We ran DFT-r2SCAN on titanium-site aluminum complexed with titanium-site yttrium in anatase TiO2 (in the q = 0 charge state) (remark: such values missed their lab check, which had only other elements) and found that its Ti 2p binding energy shift relative to defect-free bulk in the initial-state approximation (single atom 2.8 Å from the defect centre) is -0.51 eV and its initial-state Ti 2p core-level binding-energy shift relative to the perfect crystal, averaged over 2 atoms 3.5 Å from the defect center is -0.08 eV.